Crystal; Symmetry; Case; Method; Remark; Result; measured
W2SnSe4Te2; P3m1; -; rVV10; -; formation energy -0.23 eV/atom; -
monoclinic Zr2GaSe4; P2/m; -; r²SCAN; -; mean distance from the Ga site to its 6 nearest neighbours 3.084 Å; -
hexagonal MoZn5; P-62m; -; MS-B86bl; -; density of states within about 0.2 eV of the Fermi level 0.459 states/eV per atom; -
triclinic Mg2Zn4Se5S; P1; -; PET-OMat-S (machine-learned potential); -; lowest optical phonon at the zone centre (negative if imaginary) 54.74 cm⁻¹; -
triclinic Ag5Sn2; P-1; +0.8% biaxial strain parallel to (010); r²SCAN; -; "lattice constant a 5.170 Å; lattice constant b 5.094 Å; lattice constant c 5.477 Å; density 9.430 g/cm³; mean distance to the nearest neighbour 2.902 Å; shortest distance from Ag to its first shell of neighbours 2.890 Å"; -
tetragonal TlLiZnS2; I-4m2; -; GGA-PBEsol; -; "density 5.707 g/cm³; mean distance to the nearest neighbour 2.570 Å; lattice constant a 3.906 Å; lattice constant c 13.00 Å; mean distance from the Tl site to its 20 nearest neighbours 3.639 Å"; -
orthorhombic PF3; Ama2; -; r2SCAN+D3(BJ); -; mean electron effective mass 2.01 m_e; -
monoclinic LaSc3As4Te4; Pm; -; HSE; -; volume 23.8 Å³/atom; -
orthorhombic RbCsO6; Cmmm; -; MACE-MPA-0 (machine-learned potential); doubtful: it relaxed to a cell whose proportions differ from the given one's by over 8%; "shear modulus (Hill average) 5.17 GPa; Young's modulus (Hill average) 13.89 GPa; Poisson's ratio (Hill average) 0.342; longitudinal speed of sound in a polycrystal 2.643 km/s; transverse speed of sound in a polycrystal 1.295 km/s; elastic Debye temperature 156.6 K"; -
Rb2KNF6; Fm-3m; -; SCAN+rVV10; -; calculated band gap 3.39 eV; -
orthorhombic Cu2Fe5Pd; Imm2; -; HISS; -; calculated band gap 0.00 eV; -
orthorhombic Rh5Cu2; Immm; -1.2% uniaxial strain parallel to [001]; GGA-PBEsol; -; calculated band gap 0.00 eV; -
Zn2HgSe3; P1; -; PET-OMat-S (machine-learned potential); -; formation energy -0.39 eV/atom; -
triclinic Ge8H24N6NiO4; P-1; -; mBEEF; doubtful: it includes the strain energy of another functional's geometry; formation energy -0.08 eV/atom; -
SnAl2C; R-3m; on the lattice of GaAl2C; MS2; -; "density of states within about 0.2 eV of the Fermi level 0.201 states/eV per atom; mean Fermi velocity 11.39 10⁵ m/s"; -
GdVO4; I41/amd; +1.5% biaxial strain in the (100) plane, other dimensions held; GGA-PBEsol; -; mean electron effective mass 1.06 m_e; -
tetragonal TaPd2Cu; I4/mmm; -; DFT-LDA; without LO-TO splitting; highest zone-center phonon frequency 236 cm-1; -
trigonal SnTaVS6; P312; -; HSE06+D3(BJ); -; net magnetic moment 0.22 μB/atom; -
tetragonal BaSb4O6; P4/mmm; -; SevenNet-l3i5 (machine-learned potential); -; volume 16.5 Å³/atom; -
tetragonal CrFe5Tl2; I4/mmm; -; GGA-PBEsol; -; bulk modulus 132 GPa; -
tetragonal YAu4Cu2; I4/mmm; -; r²SCAN; -; volume 17.6 Å³/atom; -
tetragonal PtNi6Cu; P4/mmm; -; GGA-PBEsol; -; formation energy -0.01 eV/atom; -
SiC; P-4m2; -; HSE; -; density of states within about 0.2 eV of the Fermi level 0.173 states/eV per atom; -
ceria (CeO2); -; -; r²SCAN; -; bulk modulus 192 GPa; bulk modulus = 220 GPa (fluorite)